{"compound": "TaTi7C8", "space_group": "Fm-3m, #225", "method": "r2SCAN", "CIELAB lightness L*": 73, "a* value": 2, "CIE 1976 b* coordinate": -2, "CIELAB chroma C*": 2}
{"compound": "Ga3Y2Ge2", "space_group": "C2/m, #12", "method": "r2SCAN", "elastic stiffness C46 [GPa]": 0.0}